DFT results

When hexagonal Zr2CrAl3 (P63/mmc) is calculated with r2SCAN, the magnetic moment is 0.40 μB per atom.
When SrAu2Ga2 (P4/nmm) is calculated with r2SCAN, the ρλ along the worst axis is 29.7 ×10⁻¹⁶ Ω m².
When tetragonal Zr5Al2Sb (I4/mcm) is calculated with r2SCAN, the Drude plasma energy ħΩ_p is 2.35 eV, the Fermi-surface rms average of v_F is 2.13 ×10⁵ m/s, the ρλ is 20.5 ×10⁻¹⁶ Ω m², the plasma frequency along the direction where it is lowest is 2.06 eV, the largest principal plasma frequency is 2.48 eV and the ρλ product along the best axis is 18.7 ×10⁻¹⁶ Ω m².
We ran r²SCAN+U on triclinic La4MgMn3O12 (P-1) and found that its calculated E_g (insulating spin channel) is 3.90 eV.
When Mg7Bi (P-6m2) is calculated with r2SCAN, the Drude plasma energy ħΩ_p is 5.20 eV, the Fermi-surface rms average of v_F is 7.86 ×10⁵ m/s, the ρλ is 15.0 ×10⁻¹⁶ Ω m², the plasma frequency along the direction where it is lowest is 4.63 eV, the largest principal plasma frequency is 6.20 eV and the ρλ product along the best axis is 11.3 ×10⁻¹⁶ Ω m².
When rhombohedral NaPmSe2 (R-3m) is calculated with r²SCAN+rVV10, the cell volume per atom is 26.5 A^3/atom.
When tetragonal SrCaBi2 (P4/mmm) is calculated with r²SCAN+rVV10, the absorption cross section per particle volume (C_abs/V) for a small sphere immersed in water, 400 to 700 nm is 33 μm²/μm³ and the absorption cross section per particle volume (C_abs/V) for a small sphere immersed in water, 700 to 1350 nm is 1.6 μm²/μm³.
We ran r2SCAN on tetragonal BaScNi4P4 (P4/mmm) and found that its cell volume per atom is 15.6 A^3/atom.
We ran r2SCAN on Sc5Ga3 (P63/mcm) and found that its interband part of Im ε(ω) at a photon energy of 3 eV is 8.6 and its interband part of Im ε(ω) at a photon energy of 5 eV is 10.
We ran r²SCAN+rVV10 on orthorhombic FrEuMnSe3 (Cmcm) and found that its absolute value of the spin moment μ_S at the Eu site (SOC included) is 6.48 Bohr magnetons, its absolute value of the spin moment μ_S at the Mn site (SOC included) is 4.08 Bohr magnetons and its net spin magnetic moment including spin–orbit interaction is 10.98 μB per formula unit.
When monoclinic CsCdVBr6 (C2) is calculated with r²SCAN+U+rVV10, the cell volume per atom is 36.6 A^3/atom.
We ran r2SCAN on Sc6RhIn5 (Cmmm) and found that its interband part of Im ε(ω) at a photon energy of 0.5 eV is 59, its interband part of Im ε(ω) at a photon energy of 0.75 eV is 43, its interband part of Im ε(ω) at a photon energy of 1 eV is 36, its interband part of Im ε(ω) at a photon energy of 1.25 eV is 35, its interband part of Im ε(ω) at a photon energy of 1.5 eV is 25 and its interband part of Im ε(ω) at a photon energy of 2 eV is 18.
We ran r2SCAN on orthorhombic CuGaRhO4 (Imma) and found that its d_NN(Cu–O) is 1.97 angstrom, its d_NN(Ga–O) is 1.98 angstrom and its d_NN(Rh–O) is 2.03 angstrom.
We ran r2SCAN on orthorhombic SrLaSi2 (Amm2) and found that its cell volume per atom is 26.6 A^3/atom.
When tetragonal SrAu3Ga4 (P4/mmm) is calculated with r2SCAN, the reflectivity (450 nm) is 63 %, the reflectivity (550 nm) is 70 %, the reflectivity (633 nm) is 71 % and the reflectivity (650 nm) is 69 %.
When orthorhombic BiCu2O2(AsO4) (Pnma) is calculated with r2SCAN, the rate of change of the band gap with pressure is 9.1 meV/GPa, the calculated volumetric deformation potential of the energy gap is -0.66 eV, the calculated derivative of the smallest direct gap with respect to ln V is -0.64 eV, the volume scaling exponent of the magnetic moment is -0.04 and the B is 72.8 GPa.